protonolysis reaction Al(CH3)2Cl + CH3CH(CH3)OH → Al(CH3CH(CH3)O)(CH3)Cl + CH4 in the gas phase by transition-state theory with Eckart tunneling on PBE0-D3(BJ)//ωB97X-D3(BJ) (remark: the same calculation in ωB97M-V missed its lab check on rates; overstated, as the saddle lies below the reactants) → log10 of the rate constant in cm³ molecule⁻¹ s⁻¹ (100 °C, high-pressure limit) -11.3, log10 of the rate constant in cm³ molecule⁻¹ s⁻¹ (200 °C, high-pressure limit) -12.2, log10 of the rate constant in cm³ molecule⁻¹ s⁻¹ (300 °C, high-pressure limit) -12.8, log10 of the rate constant in cm³ molecule⁻¹ s⁻¹ (400 °C, high-pressure limit) -13.2
the gas-phase insertion Si(CH3)4 + SiF2 → CH3Si(CH3)2SiF2CH3 by transition-state theory with Eckart tunneling on ωB97M-V//ωB97X-D3(BJ) (remark: this method missed its lab check on rates; may be far slower at low pressure) → log10 of the rate constant in cm³ molecule⁻¹ s⁻¹ (100 °C, high-pressure limit) -35.0, log10 of the rate constant in cm³ molecule⁻¹ s⁻¹ (200 °C, high-pressure limit) -30.7, log10 of the rate constant in cm³ molecule⁻¹ s⁻¹ (300 °C, high-pressure limit) -27.8, log10 of the rate constant in cm³ molecule⁻¹ s⁻¹ (400 °C, high-pressure limit) -25.8
the gas-phase protolysis Ru(CH2CHCH2)2(cod) + HI → Ru(CH2CHCH2)(cod)I + CH3CHCH2, cod: 1,5-cyclooctadiene by transition-state theory with Eckart tunneling on ωB97M-V//ωB97X-D3(BJ) (remark: this method missed its lab check on rates) → log10 of the rate constant in cm³ molecule⁻¹ s⁻¹ (100 °C, high-pressure limit) -19.4, log10 of the rate constant in cm³ molecule⁻¹ s⁻¹ (200 °C, high-pressure limit) -18.2, log10 of the rate constant in cm³ molecule⁻¹ s⁻¹ (300 °C, high-pressure limit) -17.4, log10 of the rate constant in cm³ molecule⁻¹ s⁻¹ (400 °C, high-pressure limit) -16.9
gas-phase reaction NbHF4 + H2 → NbH2F3 + HF by transition-state theory with Eckart tunneling on ωB97M-V//ωB97X-D3(BJ) (remark: this method missed its lab check on rates) → log10 of the rate constant in cm³ molecule⁻¹ s⁻¹ (100 °C, high-pressure limit) -32.9, log10 of the rate constant in cm³ molecule⁻¹ s⁻¹ (200 °C, high-pressure limit) -28.4, log10 of the rate constant in cm³ molecule⁻¹ s⁻¹ (300 °C, high-pressure limit) -25.5, log10 of the rate constant in cm³ molecule⁻¹ s⁻¹ (400 °C, high-pressure limit) -23.5
gas-phase abstraction Cu(P(CH3)3)Cp + NH2 → Cu(P(CH2)(CH3)2)Cp + NH3 by transition-state theory with Eckart tunneling on PW6B95-D3(BJ)//ωB97X-D3(BJ) (remark: not checked against measurements; overstated, as the saddle lies below the reactants) → log10 of the rate constant in cm³ molecule⁻¹ s⁻¹ (100 °C, high-pressure limit) -12.4, log10 of the rate constant in cm³ molecule⁻¹ s⁻¹ (200 °C, high-pressure limit) -12.7, log10 of the rate constant in cm³ molecule⁻¹ s⁻¹ (300 °C, high-pressure limit) -12.8, log10 of the rate constant in cm³ molecule⁻¹ s⁻¹ (400 °C, high-pressure limit) -12.9
the gas-phase ligand exchange TaH3Br2 + SiH4 → TaH4Br + SiH3Br by transition-state theory with Eckart tunneling on ωB97M-V//ωB97X-D3(BJ) (remark: not checked against measurements) → log10 of the rate constant in cm³ molecule⁻¹ s⁻¹ (100 °C, high-pressure limit) -25.0, log10 of the rate constant in cm³ molecule⁻¹ s⁻¹ (200 °C, high-pressure limit) -22.6, log10 of the rate constant in cm³ molecule⁻¹ s⁻¹ (300 °C, high-pressure limit) -21.1, log10 of the rate constant in cm³ molecule⁻¹ s⁻¹ (400 °C, high-pressure limit) -20.1
isolated-molecule (gas-phase) reaction Al(CH3CH(CH3)O)(CH3)I + HI → Al(CH3CH(CH3)O)I2 + CH4 by transition-state theory with Eckart tunneling on PW6B95-D3(BJ)//ωB97X-D3(BJ) (remark: the same calculation in ωB97M-V missed its lab check on rates) → log10 of the rate constant in cm³ molecule⁻¹ s⁻¹ (100 °C, high-pressure limit) -17.4, log10 of the rate constant in cm³ molecule⁻¹ s⁻¹ (200 °C, high-pressure limit) -16.8, log10 of the rate constant in cm³ molecule⁻¹ s⁻¹ (300 °C, high-pressure limit) -16.3, log10 of the rate constant in cm³ molecule⁻¹ s⁻¹ (400 °C, high-pressure limit) -15.9
gas-phase reaction ZrCl4 + CH3SH → Zr(CH3S)Cl3 + HCl by transition-state theory with Eckart tunneling on PBE0-D3(BJ)//ωB97X-D3(BJ) (remark: the same calculation in ωB97M-V missed its lab check on rates) → log10 of the rate constant in cm³ molecule⁻¹ s⁻¹ (100 °C, high-pressure limit) -20.2, log10 of the rate constant in cm³ molecule⁻¹ s⁻¹ (200 °C, high-pressure limit) -18.7, log10 of the rate constant in cm³ molecule⁻¹ s⁻¹ (300 °C, high-pressure limit) -17.8, log10 of the rate constant in cm³ molecule⁻¹ s⁻¹ (400 °C, high-pressure limit) -17.1